Relaxed structures from a DFT study of the aqueous cleavage of the Sn-O bond of Sn(OH)3-OSn(OH)2CH3 (a cluster model of a tin-oxo resist) by water; 3 further explicit waters, hydrolysis

They can include metastable forms and fragments. Learned potentials proposed many of the starting structures.

The products' complex (1 C, 16 H, 10 O and 2 Sn atoms, singlet), relaxed in B3LYP-D4 in a continuum of water:
29
pbc="F F F"
C -1.772 1.1 -3.744
Sn -1.074 -0.113 -2.147
O 0.844 -0.722 -1.84
O -1.635 -1.987 -2.752
O -2.041 -0.244 -0.36
Sn 1.263 -0.118 2.212
O 0.998 -1.625 0.588
O 0.706 -1.711 3.347
O 3.27 -0.467 2.133
O -0.248 1.81 -1.125
O 1.439 1.319 0.763
O -0.897 0.29 1.874
O 1.174 1.161 3.796
H -2.392 1.9 -3.319
H -2.357 0.468 -4.425
H -0.898 1.523 -4.257
H 1.476 0.015 -1.879
H -1.245 -2.681 -2.198
H 0.959 -1.266 -0.364
H 0.743 -1.472 4.287
H 3.499 -1.237 2.678
H -0.935 2.4 -0.777
H -1.453 -0.116 2.559
H 2.334 1.321 0.388
H 0.211 -2.184 0.7
H -1.323 0.049 0.975
H -2.549 -1.07 -0.306
H 0.393 1.622 -0.355
H 1.511 2.036 3.547
